Calculated properties

According to DFT-HSE06, orthorhombic nickel(II) selenite in Pnma, orthorhombic (remark: not the ground state) has a unit-cell parameter a of 5.902 Å, a lattice parameter b of 7.543 Å, a cell length c of 4.950 Å, a ρ of 5.596 g cm⁻³, a nearest-neighbor distance averaged over all atoms of 1.787 Å and a distance from oxygen to the closest atom in its first coordination shell of 1.712 Å. At the rVV10 level, orthorhombic C3H5As3O8 in Cmc21, orthorhombic shows a theoretical minimum direct band gap of 1.763 eV. According to DFT-r2SCAN, cubic Nb-Co-Al compound NbCo2Al in Fm-3m, cubic (at the lattice parameters of NbIr2Al) has a nearest-neighbor distance averaged over all atoms of 2.707 Å and an average nearest-neighbor distance at the 8-coordinate Co site of 2.707 Å. At the DFT-r2SCAN level, RaSnH6 in R-3 shows a B_0 of 28 GPa. According to DFT-r2SCAN, monoclinic Fe-Co-Pt-Ni compound FeCo2Pt4Ni in P2/m, monoclinic (biaxial ε_∥ = +1%, (100) plane) has a density of states within about 0.2 eV of the Fermi energy of 0.757 states/eV per atom, a spin polarisation in the vicinity of the Fermi level of -62.63 % and a maximum local spin moment of 3.274 μB. According to PET-OMat-S (machine-learned potential), orthorhombic Y3Cu4Ge4 (yttrium copper germanide) in Immm, orthorhombic (-1.5% uniaxial strain parallel to [001]) has a volume per atom of 17.6 A^3/atom. According to DFT-HSE06, rhombohedral Mg6SnSSe6 in R3m, rhombohedral has a theoretical minimum direct band gap of 2.294 eV. At the DFT-PBEsol level, SrPtNi4 in P-6m2 shows a volume per atom of 14.9 A^3/atom.